First-principles data

a trigonal Ga<sub>2</sub>SrSi<sub>2</sub>(11-20) slab (P-3m1, #164) (t<sub>film</sub> = 8.4 Å) was studied in DFT-LDA, where its density of states within about 0.2 eV of the Fermi level equals 0.197 states/eV per atom.